First-principles data

At the r²SCAN+U level, FeGeMoO6 (P4_2nm) shows an rms displacement of Fe along c at 298 K of 0.060 angstrom, an rms vibrational amplitude of iron in a direction perpendicular to c at 298 K of 0.065 angstrom, an rms displacement of Ge along c at 298 K of 0.052 angstrom, an rms vibrational amplitude of germanium in a direction perpendicular to c at 298 K of 0.057 angstrom, an rms displacement of Mo along c at 298 K of 0.049 angstrom and an rms vibrational amplitude of molybdenum in a direction perpendicular to c at 298 K of 0.054 angstrom.
According to r²SCAN+U, CaFeF4 (C2/c) has an rms displacement u_rms of Ca along [100] at T = 298 K of 0.089 angstrom, an rms displacement u_rms of Ca along [010] at T = 298 K of 0.085 angstrom, an rms displacement of Ca along c at 298 K of 0.090 angstrom, an rms displacement u_rms of Fe along [100] at T = 298 K of 0.086 angstrom, an rms displacement u_rms of Fe along [010] at T = 298 K of 0.094 angstrom and an rms displacement of Fe along c at 298 K of 0.077 angstrom.
At the r²SCAN+U level, CsMnF4·2H2O (C2/c) shows an rms displacement u_rms of F along [100] at T = 298 K of 0.145 angstrom, an rms displacement u_rms of F along [010] at T = 298 K of 0.169 angstrom and an rms displacement of F along c at 298 K of 0.171 angstrom.
At the r²SCAN level, ordered Hf0.5Zr0.5N (P6_3/mmc) shows an rms displacement of Hf along c at 298 K of 0.056 angstrom, an rms vibrational amplitude of hafnium in a direction perpendicular to c at 298 K of 0.048 angstrom, an rms displacement of Zr along c at 298 K of 0.045 angstrom, an rms vibrational amplitude of zirconium in a direction perpendicular to c at 298 K of 0.047 angstrom, an rms displacement of N along c at 298 K of 0.057 angstrom and an rms vibrational amplitude of nitrogen in a direction perpendicular to c at 298 K of 0.058 angstrom.
According to r²SCAN, LiAlB2O5 (C2/c) has an rms displacement u_rms of B along [100] at T = 298 K of 0.102 angstrom, an rms displacement u_rms of B along [010] at T = 298 K of 0.101 angstrom, an rms displacement of B along c at 298 K of 0.092 angstrom, an rms displacement u_rms of O along [100] at T = 298 K of 0.124 angstrom, an rms displacement u_rms of O along [010] at T = 298 K of 0.120 angstrom and an rms displacement of O along c at 298 K of 0.101 angstrom.
At the r²SCAN level, Na4(AsO4)(OH) (Pnma) shows an rms displacement u_rms of As along [100] at T = 298 K of 0.095 angstrom, an rms displacement u_rms of As along [010] at T = 298 K of 0.080 angstrom, an rms displacement of As along c at 298 K of 0.083 angstrom, an rms displacement u_rms of O along [100] at T = 298 K of 0.122 angstrom, an rms displacement u_rms of O along [010] at T = 298 K of 0.116 angstrom and an rms displacement of O along c at 298 K of 0.120 angstrom.
At the r²SCAN level, LaNi2Si (R-3m) shows an rms displacement of La along c at 298 K of 0.098 angstrom, an rms vibrational amplitude of lanthanum in a direction perpendicular to c at 298 K of 0.103 angstrom, an rms displacement of Ni along c at 298 K of 0.104 angstrom, an rms vibrational amplitude of nickel in a direction perpendicular to c at 298 K of 0.081 angstrom, an rms displacement of Si along c at 298 K of 0.107 angstrom and an rms vibrational amplitude of silicon in a direction perpendicular to c at 298 K of 0.078 angstrom.
At the r²SCAN+rVV10 level, Tl6SCl4 (P4/mnc) shows an rms displacement of Tl along c at 298 K of 0.172 angstrom, an rms vibrational amplitude of thallium in a direction perpendicular to c at 298 K of 0.177 angstrom, an rms displacement of S along c at 298 K of 0.121 angstrom, an rms vibrational amplitude of sulfur in a direction perpendicular to c at 298 K of 0.139 angstrom, an rms displacement of Cl along c at 298 K of 0.180 angstrom and an rms vibrational amplitude of chlorine in a direction perpendicular to c at 298 K of 0.172 angstrom.
At the r²SCAN+rVV10 level, Sr2CaMgSe4 (P2/m) shows an rms displacement u_rms of Mg along [100] at T = 298 K of 0.126 angstrom, an rms displacement u_rms of Mg along [010] at T = 298 K of 0.131 angstrom, an rms displacement of Mg along c at 298 K of 0.130 angstrom, an rms displacement u_rms of Se along [100] at T = 298 K of 0.094 angstrom, an rms displacement u_rms of Se along [010] at T = 298 K of 0.095 angstrom and an rms displacement of Se along c at 298 K of 0.095 angstrom.
According to r²SCAN, BiIn2TaO8 (Cmmm) has an rms displacement u_rms of Bi along [100] at T = 298 K of 0.054 angstrom, an rms displacement u_rms of Bi along [010] at T = 298 K of 0.086 angstrom, an rms displacement of Bi along c at 298 K of 0.055 angstrom, an rms displacement u_rms of In along [100] at T = 298 K of 0.069 angstrom, an rms displacement u_rms of In along [010] at T = 298 K of 0.071 angstrom and an rms displacement of In along c at 298 K of 0.056 angstrom.
According to r²SCAN, LiAlCl4 (P21/c) has an rms displacement u_rms of Cl along [100] at T = 298 K of 0.171 angstrom, an rms displacement u_rms of Cl along [010] at T = 298 K of 0.205 angstrom and an rms displacement of Cl along c at 298 K of 0.187 angstrom.
At the r²SCAN level, YGaIrO6 (P-31c) shows an rms displacement of O along c at 298 K of 0.084 angstrom and an rms vibrational amplitude of oxygen in a direction perpendicular to c at 298 K of 0.078 angstrom.
According to r²SCAN+rVV10, CsLaCdTe3 (Cmcm) has an rms displacement u_rms of Cs along [100] at T = 298 K of 0.149 angstrom, an rms displacement u_rms of Cs along [010] at T = 298 K of 0.148 angstrom, an rms displacement of Cs along c at 298 K of 0.206 angstrom, an rms displacement u_rms of La along [100] at T = 298 K of 0.102 angstrom, an rms displacement u_rms of La along [010] at T = 298 K of 0.148 angstrom and an rms displacement of La along c at 298 K of 0.108 angstrom.
According to r²SCAN, RbNa2AuO2 (Pnnm) has an rms displacement u_rms of Au along [100] at T = 298 K of 0.102 angstrom, an rms displacement u_rms of Au along [010] at T = 298 K of 0.125 angstrom, an rms displacement of Au along c at 298 K of 0.101 angstrom, an rms displacement u_rms of O along [100] at T = 298 K of 0.125 angstrom, an rms displacement u_rms of O along [010] at T = 298 K of 0.142 angstrom and an rms displacement of O along c at 298 K of 0.115 angstrom.
According to r²SCAN+rVV10, CsGdZnTe3 (Cmcm) has an rms displacement u_rms of Cs along [100] at T = 298 K of 0.144 angstrom, an rms displacement u_rms of Cs along [010] at T = 298 K of 0.143 angstrom, an rms displacement of Cs along c at 298 K of 0.190 angstrom, an rms displacement u_rms of Gd along [100] at T = 298 K of 0.102 angstrom, an rms displacement u_rms of Gd along [010] at T = 298 K of 0.136 angstrom and an rms displacement of Gd along c at 298 K of 0.106 angstrom.
At the r²SCAN level, LuAlO3 (Pnma) shows an rms displacement u_rms of O along [100] at T = 298 K of 0.064 angstrom, an rms displacement u_rms of O along [010] at T = 298 K of 0.065 angstrom and an rms displacement of O along c at 298 K of 0.065 angstrom.
According to r²SCAN, Zn2Ge2AsP3 (C2) has an rms displacement u_rms of Zn along [100] at T = 298 K of 0.097 angstrom, an rms displacement u_rms of Zn along [010] at T = 298 K of 0.097 angstrom, an rms displacement of Zn along c at 298 K of 0.096 angstrom, an rms displacement u_rms of Ge along [100] at T = 298 K of 0.079 angstrom, an rms displacement u_rms of Ge along [010] at T = 298 K of 0.082 angstrom and an rms displacement of Ge along c at 298 K of 0.082 angstrom.
At the r²SCAN level, yavapaiite-type BaGe(PO4)2 (C2/m) shows an rms displacement u_rms of Ba along [100] at T = 298 K of 0.099 angstrom, an rms displacement u_rms of Ba along [010] at T = 298 K of 0.102 angstrom, an rms displacement of Ba along c at 298 K of 0.077 angstrom, an rms displacement u_rms of Ge along [100] at T = 298 K of 0.063 angstrom, an rms displacement u_rms of Ge along [010] at T = 298 K of 0.058 angstrom and an rms displacement of Ge along c at 298 K of 0.068 angstrom.
At the r²SCAN+rVV10 level, Ba2SeF2 (I4/mmm) shows an rms displacement of Ba along c at 298 K of 0.099 angstrom, an rms vibrational amplitude of barium in a direction perpendicular to c at 298 K of 0.101 angstrom, an rms displacement of Se along c at 298 K of 0.119 angstrom, an rms vibrational amplitude of selenium in a direction perpendicular to c at 298 K of 0.103 angstrom, an rms displacement of F along c at 298 K of 0.116 angstrom and an rms vibrational amplitude of fluorine in a direction perpendicular to c at 298 K of 0.111 angstrom.
At the r²SCAN+U level, CaCrP2O7 (P-1) shows an rms displacement u_rms of Ca along [100] at T = 298 K of 0.092 angstrom, an rms displacement u_rms of Ca along [010] at T = 298 K of 0.080 angstrom, an rms displacement of Ca along c at 298 K of 0.128 angstrom, an rms displacement u_rms of Cr along [100] at T = 298 K of 0.077 angstrom, an rms displacement u_rms of Cr along [010] at T = 298 K of 0.074 angstrom and an rms displacement of Cr along c at 298 K of 0.099 angstrom.
According to r²SCAN, Ba2SnS3F2 (Pnma) has an rms displacement u_rms of S along [100] at T = 298 K of 0.109 angstrom, an rms displacement u_rms of S along [010] at T = 298 K of 0.108 angstrom, an rms displacement of S along c at 298 K of 0.118 angstrom, an rms displacement u_rms of F along [100] at T = 298 K of 0.113 angstrom, an rms displacement u_rms of F along [010] at T = 298 K of 0.114 angstrom and an rms displacement of F along c at 298 K of 0.115 angstrom.
According to r²SCAN, AgCu2SbSe4 (I-42m) has an rms displacement of Ag along c at 298 K of 0.163 angstrom, an rms vibrational amplitude of silver in a direction perpendicular to c at 298 K of 0.180 angstrom, an rms displacement of Cu along c at 298 K of 0.160 angstrom, an rms vibrational amplitude of copper in a direction perpendicular to c at 298 K of 0.153 angstrom, an rms displacement of Sb along c at 298 K of 0.106 angstrom and an rms vibrational amplitude of antimony in a direction perpendicular to c at 298 K of 0.109 angstrom.
At the r²SCAN+U level, BaSr2Mn2Si4O14 (C2) shows an rms displacement u_rms of Ba along [100] at T = 298 K of 0.082 angstrom, an rms displacement u_rms of Ba along [010] at T = 298 K of 0.084 angstrom, an rms displacement of Ba along c at 298 K of 0.088 angstrom, an rms displacement u_rms of Sr along [100] at T = 298 K of 0.081 angstrom, an rms displacement u_rms of Sr along [010] at T = 298 K of 0.079 angstrom and an rms displacement of Sr along c at 298 K of 0.080 angstrom.
At the r²SCAN level, Cr2N (P-31m) shows an rms displacement of Cr along c at 298 K of 0.061 angstrom, an rms vibrational amplitude of chromium in a direction perpendicular to c at 298 K of 0.060 angstrom, an rms displacement of N along c at 298 K of 0.066 angstrom and an rms vibrational amplitude of nitrogen in a direction perpendicular to c at 298 K of 0.064 angstrom.
According to r²SCAN+U, BaTi3(BO3)4 (C2) has an rms displacement u_rms of B along [100] at T = 298 K of 0.077 angstrom, an rms displacement u_rms of B along [010] at T = 298 K of 0.069 angstrom, an rms displacement of B along c at 298 K of 0.072 angstrom, an rms displacement u_rms of O along [100] at T = 298 K of 0.092 angstrom, an rms displacement u_rms of O along [010] at T = 298 K of 0.081 angstrom and an rms displacement of O along c at 298 K of 0.085 angstrom.
According to r²SCAN, NaSH (P21/m) has an rms displacement u_rms of Na along [100] at T = 298 K of 0.172 angstrom, an rms displacement u_rms of Na along [010] at T = 298 K of 0.181 angstrom, an rms displacement of Na along c at 298 K of 0.173 angstrom, an rms displacement u_rms of H along [100] at T = 298 K of 0.231 angstrom, an rms displacement u_rms of H along [010] at T = 298 K of 0.273 angstrom and an rms displacement of H along c at 298 K of 0.270 angstrom.
At the r²SCAN+U level, BaInCrF6 (P3m1) shows an rms displacement of F along c at 298 K of 0.141 angstrom and an rms vibrational amplitude of fluorine in a direction perpendicular to c at 298 K of 0.133 angstrom.
According to r²SCAN+U+rVV10, CrF4 (C2/c) has an rms displacement u_rms of Cr along [100] at T = 298 K of 0.094 angstrom, an rms displacement u_rms of Cr along [010] at T = 298 K of 0.097 angstrom, an rms displacement of Cr along c at 298 K of 0.076 angstrom, an rms displacement u_rms of F along [100] at T = 298 K of 0.123 angstrom, an rms displacement u_rms of F along [010] at T = 298 K of 0.122 angstrom and an rms displacement of F along c at 298 K of 0.113 angstrom.
At the r²SCAN+rVV10 level, Bi2ZnF12 (P-1) shows an rms displacement u_rms of F along [100] at T = 298 K of 0.135 angstrom, an rms displacement u_rms of F along [010] at T = 298 K of 0.136 angstrom and an rms displacement of F along c at 298 K of 0.141 angstrom.
According to r²SCAN, CaTiO3 (P2_1/c) has an rms displacement u_rms of O along [100] at T = 298 K of 0.083 angstrom, an rms displacement u_rms of O along [010] at T = 298 K of 0.088 angstrom and an rms displacement of O along c at 298 K of 0.096 angstrom.
At the r²SCAN level, Ni4B3 (Pnma) shows an rms displacement u_rms of Ni along [100] at T = 298 K of 0.063 angstrom, an rms displacement u_rms of Ni along [010] at T = 298 K of 0.066 angstrom, an rms displacement of Ni along c at 298 K of 0.064 angstrom, an rms displacement u_rms of B along [100] at T = 298 K of 0.076 angstrom, an rms displacement u_rms of B along [010] at T = 298 K of 0.066 angstrom and an rms displacement of B along c at 298 K of 0.072 angstrom.
According to r²SCAN+rVV10, BaZnS2 (Pnma) has an rms displacement u_rms of S along [100] at T = 298 K of 0.136 angstrom, an rms displacement u_rms of S along [010] at T = 298 K of 0.100 angstrom and an rms displacement of S along c at 298 K of 0.104 angstrom.